Calculated properties

We ran transition-state theory on r2SCAN+rVV10 on a single Mo adatom at an A step (with a square microfacet) of Mg(0001) (remark: this method missed its lab check on barriers; the adatom is metastable, as it's lower once it enters or rearranges the surface; the prefactor is assumed, and may be tenfold off; only a scale, as the barrier is under 3 kT) and found that its rate per path of descending the step by exchange (25 °C) is 5.1e+11 s⁻¹, its rate per path of descending the step by exchange (100 °C) is 7e+11 s⁻¹, its rate per path of descending the step by exchange (250 °C) is 1e+12 s⁻¹ and its rate per path of descending the step by exchange (400 °C) is 1.2e+12 s⁻¹.

When a lone Ru adatom at a step of Pt(100) whose edge runs along a close-packed row is calculated with transition-state theory on r2SCAN+rVV10 (remark: this method missed its lab check on barriers; the prefactor is assumed, and may be tenfold off), the rate per path of descending the step by exchange (25 °C) is 5.7 s⁻¹, the rate per path of descending the step by exchange (100 °C) is 1300 s⁻¹, the rate per path of descending the step by exchange (250 °C) is 650000 s⁻¹ and the rate per path of descending the step by exchange (400 °C) is 2e+07 s⁻¹.

We ran transition-state theory on r2SCAN+rVV10 with PBEsol's prefactor on a single Fe adatom at an A step (with a square microfacet) of Hf(0001) (remark: this method missed its lab check on barriers; functionals disagree on its spin; the slab's magnetism may be an artefact; the prefactor is assumed, and may be tenfold off) and found that its rate per path of descending the step by exchange (25 °C) is 260 s⁻¹, its rate per path of descending the step by exchange (100 °C) is 33000 s⁻¹, its rate per path of descending the step by exchange (250 °C) is 8.2e+06 s⁻¹ and its rate per path of descending the step by exchange (400 °C) is 1.8e+08 s⁻¹.